Q: What does r2SCAN+rVV10 with HSE06 band edges give for hexagonal Ba4Ta2O9 (0001) deposited on orthorhombic CsO (011)?
A: The valence band offset (Ba4Ta2O9 relative to CsO) is -1.16 eV and the conduction band offset (Ba4Ta2O9 relative to CsO) is 1.21 eV.